| Crystal | Case | Functional | Remark | Thermodynamically stable charge state for E_F at the GaAs valence band maximum [e] | Equilibrium charge state with E_F at the conduction band edge of GaAs [e] |
|---|---|---|---|---|---|
| Ga substituting for As near the interface of Al2O3 with As-terminated GaAs(001) | 3.4 Å into the GaAs from interface 2, the lower As-terminated (001) face of GaAs against Al2O3, at a site bonded to 4 Ga | hybrid DFT (HSE06) | one site in one model; shallow levels aren't counted | 0.00 | -2 |